rhombohedral C5NbTa3V (R3m) / PET-OMat-S (machine-learned potential) / bulk modulus B 302 GPa
cubic OSn2Ti6 (Fm-3m) / GGA-PBEsol / lowest ω_opt(Γ) (< 0 if imaginary) 94.71 cm-1
tetragonal FePd4Pt4 (I4/mmm) / EAM (force field) / elastic constant C44 93.65 GPa / VRH Poisson's ratio 0.380 / polycrystalline P-wave velocity 4.688 km/s / shear sound speed (polycrystalline) 2.060 km/s / elastic Debye temperature θD 285.3 K
Sr3ScTa2O9 (P-3m1), neutral Sc-on-Sr antisite (site 2 of 2), 30-atom cell / r²SCAN / mean density of states in a window of roughly ±0.4 eV centred on EF 0.174 states/eV per atom